First-principles data

Ca2AgCu3Sn4 (space group C222)
functional: HSE
average DOS within approximately ±0.4 eV of the Fermi level: 0.321 states/eV per atom